[G₀W₀@r2SCAN] nickel manganese oxide Ni2Mn3O8 (C2/m, #12), start: r²SCAN: r2SCAN+G0W0 band gap = 2.17 eV, spin-conserving Eg^dir (G0W0/r²SCAN) = 2.34 eV, spin splitting of the conduction band edge (r2SCAN+G0W0) = 0.09 eV, energy separation between the spin-up and spin-down valence band maxima in single-shot GW starting from r2SCAN = 0.06 eV
[G₀W₀@r2SCAN] titanium vanadium oxide TiV2O4 (Fd-3m, #227), start: r²SCAN: r2SCAN+G0W0 band gap = 1.38 eV, spin-conserving Eg^dir (G0W0/r²SCAN) = 1.44 eV, spin splitting of the conduction band edge (r2SCAN+G0W0) = 0.00 eV, energy separation between the spin-up and spin-down valence band maxima in single-shot GW starting from r2SCAN = 0.00 eV
[G₀W₀@r2SCAN] murdochite-type Ni6MnO8 (Fm-3m), start: r²SCAN: r2SCAN+G0W0 band gap = 2.80 eV, spin-conserving Eg^dir (G0W0/r²SCAN) = 2.87 eV, spin splitting of the conduction band edge (r2SCAN+G0W0) = 0.47 eV, energy separation between the spin-up and spin-down valence band maxima in single-shot GW starting from r2SCAN = 0.04 eV